First-principles data

Ba2SeO5 [I4mm, #107] | DD-RSH-CAM with spin-orbit coupling | theoretical excess of the least direct gap over the band gap by DD-RSH-CAM 0.00 eV